DFT results

r²SCAN+rVV10//rev-vdW-DF2 run on an adlayer of CO on Ni(111), 0.85 nm² cell (remark: not checked against measurements; lies above a mixture of thinner and denser layers in rev-vdW-DF2) finished: ΔE_ads per adsorbate (mean, 10.6 nm^-2, negative = exothermic) = -1.95 eV
r²SCAN+rVV10 run on clean Co(0001), bis(ethylcyclopentadienyl)ruthenium adsorbed on a full inhibitor layer of aniline (bound by aniline → C6H6N* + ½ H2; 2.0 per nm²), supercell area of 1.47 nm² (remark: the inhibitors move aside, over an unknown barrier) finished: d_min(H_molecule–H_inhibitor) = 2.00 angstrom, Δz of the precursor's Ru from the undisturbed layer's top heavy atom, positive above it = 2.9 angstrom, net QTAIM (Bader) charge of the adsorbed species = -0.02 e